r2SCAN predicts that AgSeO4 (space group C2/c) has a Pugh ratio (K/G) of 1.61, a compressional wave velocity of 2.89 km/s, a speed of sound (transverse waves) of 1.69 km/s, a mean acoustic wave velocity of 1.87 km/s, a ΘD of 223 K and a κ_min of 0.56 W/mK. r2SCAN predicts that Pd3IrY4 (space group P4/mmm) (remark: metallic, and in good metals electrons carry most of the heat) has a Pugh ratio (K/G) of 2.99, a compressional wave velocity of 4.21 km/s, a speed of sound (transverse waves) of 2.03 km/s, a mean acoustic wave velocity of 2.28 km/s, a ΘD of 246 K and a κ_min of 0.60 W/mK. r²SCAN+rVV10 gives Sn2In2Se5 (space group C2/m) a Pugh ratio (K/G) of 1.95, a compressional wave velocity of 2.95 km/s, a speed of sound (transverse waves) of 1.63 km/s, a mean acoustic wave velocity of 1.82 km/s, a ΘD of 176 K and a κ_min of 0.37 W/mK. r2SCAN gives Au2LaGe2 (space group P4/nmm) (remark: metallic, and in good metals electrons carry most of the heat) a Pugh ratio (K/G) of 3.43, a compressional wave velocity of 3.65 km/s, a speed of sound (transverse waves) of 1.67 km/s, a mean acoustic wave velocity of 1.88 km/s, a ΘD of 203 K and a κ_min of 0.51 W/mK. r²SCAN+U gives FeGeF6 (space group P-1) a Pugh ratio (K/G) of 1.38, a compressional wave velocity of 3.88 km/s, a speed of sound (transverse waves) of 2.36 km/s, a mean acoustic wave velocity of 2.61 km/s, a ΘD of 337 K and a κ_min of 0.90 W/mK. r²SCAN+rVV10 gives C6H6NO8PrS (space group P-1) a Pugh ratio (K/G) of 2.13, a compressional wave velocity of 5.02 km/s, a speed of sound (transverse waves) of 2.70 km/s, a mean acoustic wave velocity of 3.01 km/s, a ΘD of 411 K and a κ_min of 1.2 W/mK. r2SCAN gives Zn4Cu3Fe (space group P4/mmm) (remark: metallic, and in good metals electrons carry most of the heat) a Pugh ratio (K/G) of 2.83, a compressional wave velocity of 4.83 km/s, a speed of sound (transverse waves) of 2.37 km/s, a mean acoustic wave velocity of 2.66 km/s, a ΘD of 341 K and a κ_min of 0.99 W/mK. r2SCAN gives PdRh4Zr5 (space group P4/mmm) (remark: metallic, and in good metals electrons carry most of the heat) a Pugh ratio (K/G) of 6.75, a compressional wave velocity of 4.73 km/s, a speed of sound (transverse waves) of 1.66 km/s, a mean acoustic wave velocity of 1.89 km/s, a ΘD of 215 K and a κ_min of 0.66 W/mK.